Formula	Case	Functional	Shortest bond length Mo-Mo [Å]	Longest bond length Mo-Mo [Å]	Bond length Mo-F (to the adsorbate) [Å]
clean Mo(110) surface	surface Mo atom (bonded to 10 Mo, and to F of the adsorbate; 0.1 Å above the adsorbate-free surface's top heavy atom; one of 3 alike) beside intact adsorbed HfF4, adsorbate coverage of 0.89 per nm²	r2SCAN+rVV10	2.68	3.20	2.19